Formula, System, Method, Remark, Energy relative to 0.875 perovskite BaTiO3 + 0.25 rock-salt BaO [meV per formula unit]
perovskite BaTiO3 with 1 Ba for Ti and 1 O vacancy in 8 formula units, "lowest arrangement found, stress-free", LDA, not checked against measurements, 311.2